## gaseous SnCl2(OMe2), name: dichloro(dimethyl ether)tin
G0W0@ωB97X-D3(BJ)//ωB97X-D3(BJ) results
electron binding energy of occupied level 1, numbered downward from the highest with degenerate levels taken together: 9.3 eV

## gaseous Se(NH2), name: amidoselenium
G0W0@ωB97X-D3(BJ)//ωB97X-D3(BJ) results
remark: not checked against measurements
electron binding energy of occupied level 1, numbered downward from the highest with degenerate levels taken together: 8.7 eV
electron binding energy of occupied level 2, numbered downward from the highest with degenerate levels taken together: 8.8 eV
electron binding energy of occupied level 3, numbered downward from the highest with degenerate levels taken together: 9.1 eV
electron binding energy of occupied level 4, numbered downward from the highest with degenerate levels taken together: 11.2 eV
electron binding energy of occupied level 5, numbered downward from the highest with degenerate levels taken together: 12.6 eV
electron binding energy of occupied level 6, numbered downward from the highest with degenerate levels taken together: 14.2 eV

## gaseous PCl2(NHtBu), name: (tert-butylamino)dichlorophosphine
G0W0@ωB97X-D3(BJ)//ωB97X-D3(BJ) results
electron binding energy of occupied level 1, numbered downward from the highest with degenerate levels taken together: 9.6 eV
electron binding energy of occupied level 2, numbered downward from the highest with degenerate levels taken together: 10.0 eV
electron binding energy of occupied level 3, numbered downward from the highest with degenerate levels taken together: 11.1 eV
electron binding energy of occupied level 4, numbered downward from the highest with degenerate levels taken together: 11.8 eV
electron binding energy of occupied level 5, numbered downward from the highest with degenerate levels taken together: 11.9 eV
electron binding energy of occupied level 6, numbered downward from the highest with degenerate levels taken together: 12.4 eV

## gaseous LaF3, name: lanthanum trifluoride
G0W0@ωB97X-D3(BJ)//ωB97X-D3(BJ) results
remark: not checked against measurements
electron binding energy of occupied level 1, numbered downward from the highest with degenerate levels taken together: 12.9 eV
electron binding energy of occupied level 2, numbered downward from the highest with degenerate levels taken together: 13.4 eV
electron binding energy of occupied level 3, numbered downward from the highest with degenerate levels taken together: 13.8 eV
electron binding energy of occupied level 4, numbered downward from the highest with degenerate levels taken together: 14.1 eV
electron binding energy of occupied level 5, numbered downward from the highest with degenerate levels taken together: 26.0 eV
electron binding energy of occupied level 6, numbered downward from the highest with degenerate levels taken together: 26.9 eV

## gaseous SnClI3, name: chlorotriiodotin
G0W0@ωB97X-D3(BJ)//ωB97X-D3(BJ) results
electron binding energy of occupied level 1, numbered downward from the highest with degenerate levels taken together: 10.2 eV

## gaseous PhCOOH, name: benzoic acid
G0W0@ωB97X-D3(BJ)//ωB97X-D3(BJ) results
electron binding energy of occupied level 1, numbered downward from the highest with degenerate levels taken together: 9.6 eV
electron binding energy of occupied level 2, numbered downward from the highest with degenerate levels taken together: 10.8 eV
electron binding energy of occupied level 3, numbered downward from the highest with degenerate levels taken together: 12.0 eV
electron binding energy of occupied level 4, numbered downward from the highest with degenerate levels taken together: 12.6 eV
electron binding energy of occupied level 5, numbered downward from the highest with degenerate levels taken together: 12.9 eV
electron binding energy of occupied level 6, numbered downward from the highest with degenerate levels taken together: 13.0 eV

## gaseous AlH(OSiMe3), name: hydrido(trimethylsiloxo)aluminium
G0W0@ωB97X-D3(BJ)//ωB97X-D3(BJ) results
remark: not checked against measurements
electron binding energy of occupied level 1, numbered downward from the highest with degenerate levels taken together: 7.9 eV
electron binding energy of occupied level 2, numbered downward from the highest with degenerate levels taken together: 10.6 eV
electron binding energy of occupied level 3, numbered downward from the highest with degenerate levels taken together: 11.8 eV
electron binding energy of occupied level 4, numbered downward from the highest with degenerate levels taken together: 12.5 eV
electron binding energy of occupied level 5, numbered downward from the highest with degenerate levels taken together: 12.5 eV
electron binding energy of occupied level 6, numbered downward from the highest with degenerate levels taken together: 12.8 eV

## gaseous PH2(NMe2), name: (dimethylamino)phosphine
G0W0@ωB97X-D3(BJ)//ωB97X-D3(BJ) results
electron binding energy of occupied level 1, numbered downward from the highest with degenerate levels taken together: 9.0 eV
electron binding energy of occupied level 2, numbered downward from the highest with degenerate levels taken together: 9.8 eV
electron binding energy of occupied level 3, numbered downward from the highest with degenerate levels taken together: 13.0 eV
electron binding energy of occupied level 4, numbered downward from the highest with degenerate levels taken together: 13.4 eV
electron binding energy of occupied level 5, numbered downward from the highest with degenerate levels taken together: 13.5 eV
electron binding energy of occupied level 6, numbered downward from the highest with degenerate levels taken together: 14.2 eV

## gaseous tBuF, name: tert-butyl fluoride
G0W0@ωB97X-D3(BJ)//ωB97X-D3(BJ) results
electron binding energy of occupied level 1, numbered downward from the highest with degenerate levels taken together: 11.9 eV
electron binding energy of occupied level 2, numbered downward from the highest with degenerate levels taken together: 13.5 eV
electron binding energy of occupied level 3, numbered downward from the highest with degenerate levels taken together: 13.6 eV
electron binding energy of occupied level 4, numbered downward from the highest with degenerate levels taken together: 14.1 eV
electron binding energy of occupied level 5, numbered downward from the highest with degenerate levels taken together: 14.7 eV
electron binding energy of occupied level 6, numbered downward from the highest with degenerate levels taken together: 16.3 eV

## gaseous IrO2H2, name: dihydridodioxoiridium
G0W0@ωB97X-D3(BJ)//ωB97X-D3(BJ) results
remark: not checked against measurements
electron binding energy of occupied level 1, numbered downward from the highest with degenerate levels taken together: 9.4 eV
electron binding energy of occupied level 2, numbered downward from the highest with degenerate levels taken together: 11.1 eV
electron binding energy of occupied level 3, numbered downward from the highest with degenerate levels taken together: 11.3 eV
electron binding energy of occupied level 4, numbered downward from the highest with degenerate levels taken together: 11.7 eV
electron binding energy of occupied level 5, numbered downward from the highest with degenerate levels taken together: 12.2 eV
electron binding energy of occupied level 6, numbered downward from the highest with degenerate levels taken together: 12.5 eV

## gaseous InH(NMe3), name: hydrido(trimethylamine)indium
G0W0@ωB97X-D3(BJ)//ωB97X-D3(BJ) results
electron binding energy of occupied level 1, numbered downward from the highest with degenerate levels taken together: 6.9 eV

## gaseous InCl(NMe2), name: chloro(dimethylamido)indium
G0W0@ωB97X-D3(BJ)//ωB97X-D3(BJ) results
remark: not checked against measurements
electron binding energy of occupied level 1, numbered downward from the highest with degenerate levels taken together: 8.5 eV
electron binding energy of occupied level 2, numbered downward from the highest with degenerate levels taken together: 10.1 eV
electron binding energy of occupied level 3, numbered downward from the highest with degenerate levels taken together: 10.7 eV
electron binding energy of occupied level 4, numbered downward from the highest with degenerate levels taken together: 10.8 eV
electron binding energy of occupied level 5, numbered downward from the highest with degenerate levels taken together: 11.2 eV
electron binding energy of occupied level 6, numbered downward from the highest with degenerate levels taken together: 12.7 eV